Simulation summary

At the WC level, L21 InMnAu2 shows a density of states within about 0.2 eV of the Fermi level of 0.408 states/eV per atom, a mean Fermi velocity of 8.175 10⁵ m/s, a spin polarisation near the Fermi level of -28.12 % and a largest spin moment on one atom of 3.735 μB.

At the r²SCAN level, RhCuO3 in C2/m (cell parameters taken from CoCuO3) (remark: doubtful: the average over energy may be far from the value at the Fermi level itself, and can even change the other way) shows a density of states within about 0.2 eV of the Fermi level of 0.582 states/eV per atom.

According to MS-PBEl, Nb2MoAu2 in I4/mmm has a density of states within about 0.2 eV of the Fermi level of 0.532 states/eV per atom.

At the r²SCAN level, Pb2SeS in P-4m2 (cell parameters taken from Hg2SeS) shows a density of states within about 0.2 eV of the Fermi level of 0.190 states/eV per atom and a mean Fermi velocity of 4.171 10⁵ m/s.

At the LDA level, LaNiGa3 in I4mm shows a density of states within about 0.2 eV of the Fermi level of 0.504 states/eV per atom.

At the HSE06 level, LaZnAl2Sn in I4mm shows a density of states within about 0.2 eV of the Fermi level of 0.425 states/eV per atom.

According to PBEsol, VRh in P4/mmm (-1% uniaxial strain along [100]) has a density of states within about 0.2 eV of the Fermi level of 1.072 states/eV per atom, a mean Fermi velocity of 4.512 10⁵ m/s, an energy relative to the unstrained cell of 1.447 meV/atom and a uniaxial stress, positive in tension of -3.604 GPa.

At the r²SCAN level, VNi2Zn3 in P4/mmm (cell parameters taken from NbNi2Zn3) shows a density of states within about 0.2 eV of the Fermi level of 0.577 states/eV per atom.

At the LAK level, Sc3CoAg2 in P4/mmm (+2.25% biaxial strain in the (001) plane, other dimensions held) shows a density of states within about 0.2 eV of the Fermi level of 0.586 states/eV per atom, a spin polarisation near the Fermi level of 13.23 % and a largest spin moment on one atom of 1.537 μB.

At the PBEsol level, nickel in Fm-3m (-1.5% axial strain in the [111] direction) shows a density of states within about 0.2 eV of the Fermi level of 1.669 states/eV per atom, a mean Fermi velocity of 2.812 10⁵ m/s, a spin polarisation near the Fermi level of -79.80 %, a largest spin moment on one atom of 0.598 μB, an energy relative to the unstrained cell of 2.659 meV/atom and a uniaxial stress, positive in tension of -5.484 GPa. Experimentally, unstrained Ni (fcc, Fm-3m) has an ordered moment of 0.6 μB (for Ni, 0 K, neutron diffraction).

According to HSE06, BaMgCu in P4/nmm has a density of states within about 0.2 eV of the Fermi level of 0.616 states/eV per atom.

At the r²SCAN level, V4Mo3Ru2 in P-3m1 shows a density of states within about 0.2 eV of the Fermi level of 0.666 states/eV per atom.

At the rMS-RPBEl level, Cu2NiSn in P4/mmm (-3% axial strain in the [110] direction) shows a density of states within about 0.2 eV of the Fermi level of 0.416 states/eV per atom, a mean Fermi velocity of 7.370 10⁵ m/s and a uniaxial stress, positive in tension of -6.753 GPa.

At the HSE06 level, SnMoS2Se2 in P-3m1 shows a density of states within about 0.2 eV of the Fermi level of 0.119 states/eV per atom.

At the PBEsol level, ZrTi2NiSi4 in Pm ((001) in-plane biaxial strain of -3.6%) shows a density of states within about 0.2 eV of the Fermi level of 0.571 states/eV per atom, an energy relative to the unstrained cell of 22.37 meV/atom and a mean in-plane stress, positive in tension of -5.570 GPa.

According to HSE06, PdAuIn2 in P-3m1 has a density of states within about 0.2 eV of the Fermi level of 0.345 states/eV per atom and a mean Fermi velocity of 11.18 10⁵ m/s.

At the PBEsol level, AlSc2CSn in P4/mmm shows a density of states within about 0.2 eV of the Fermi level of 0.481 states/eV per atom.

According to HSE06, Mn2Ir2Co2GaSi in P-4m2 ((001) in-plane biaxial strain of +1.5%) has a density of states within about 0.2 eV of the Fermi level of 0.314 states/eV per atom, a spin polarisation near the Fermi level of -11.43 %, a largest spin moment on one atom of 3.915 μB, an energy relative to the unstrained cell of 4.243 meV/atom and a mean in-plane stress, positive in tension of 3.477 GPa.

According to PBEsol, Ba2CuAs2 in Cmc2_1 has a density of states within about 0.2 eV of the Fermi level of 0.650 states/eV per atom.

At the PBEsol level, Ta3Sb4 in I4/mmm shows a density of states within about 0.2 eV of the Fermi level of 0.440 states/eV per atom.

According to LDA, TiOBr in Pmmn has a density of states within about 0.2 eV of the Fermi level of 0.557 states/eV per atom.

According to PBEsol, Fe2CoNiB4 in Amm2 (+1% biaxial strain in the (010) plane) has a density of states within about 0.2 eV of the Fermi level of 0.397 states/eV per atom, a spin polarisation near the Fermi level of -7.70 %, a largest spin moment on one atom of 0.657 μB, an energy relative to the unstrained cell of 2.203 meV/atom and a mean in-plane stress, positive in tension of 4.473 GPa.

According to r2SCAN+SOC, CePt2Al2 in P4/nmm (remark: doubtful) has a density of states within about 0.2 eV of the Fermi level of 0.829 states/eV per atom.

According to PBEsol, Cu2Au2In3Sn in Pmm2 has a density of states within about 0.2 eV of the Fermi level of 0.293 states/eV per atom.

At the PBEsol+D3(BJ) level, Sb2Ga2SSe5 in P-3m1 (+1% axial strain in the [11-20] direction) shows a density of states within about 0.2 eV of the Fermi level of 0.180 states/eV per atom.

According to PBEsol, Mg3Ag4Al in I4/mmm (cell parameters taken from Mg3Pd4Al) has a density of states within about 0.2 eV of the Fermi level of 0.219 states/eV per atom.

At the optPBE-vdW level, Ca2Li5Al2 in P4/mmm (remark: doubtful) shows a density of states within about 0.2 eV of the Fermi level of 0.514 states/eV per atom.

At the OFR2 level, Cd3MgO in Pm-3m shows a density of states within about 0.2 eV of the Fermi level of 0.375 states/eV per atom.

At the mBEEF level, LaZn2GaAl in Imm2 shows a density of states within about 0.2 eV of the Fermi level of 0.287 states/eV per atom.

At the PBEsol+SOC level, MnRu2Li in Fm-3m (remark: not the ground state) shows a density of states within about 0.2 eV of the Fermi level of 1.159 states/eV per atom, a largest spin moment on one atom of 0.793 μB and a largest orbital moment on one atom, in size of 0.028 μB.

At the OFR2 level, HfZr7 in Immm shows a density of states within about 0.2 eV of the Fermi level of 1.053 states/eV per atom.

At the TM level, ZrMo2SiC4 in P3m1 ((11-20) in-plane biaxial strain of -0.5%) shows a density of states within about 0.2 eV of the Fermi level of 0.342 states/eV per atom.